Computed values

We ran r2SCAN on HfNiSi3 (space group Cmmm) and found that its volume is 14.7 Å³ per atom.